{"formula": "fluorinated monoclinic HfO2(-111), with 18.3 F per nm²", "case": "surface Hf atom (bonded to 5 F and 2 O, and to Cl of the adsorbate; 1.0 Å below the adsorbate-free surface's top heavy atom) beside intact adsorbed TaCl5, coverage 0.76 per nm²", "xc": "r2SCAN+rVV10", "remark": "the surface is metastable, as it has a lower form; partly dissociated, with a bond stretched by over 18%; a bond of the surface opens", "minimum Hf–F bond length [Å]": 1.98, "longest Hf-F bond distance [Å]": 2.22, "minimum Hf–O bond length [Å]": 2.22, "longest Hf-O bond distance [Å]": 2.59, "d(Hf–Cl_ads) [Å]": 2.46}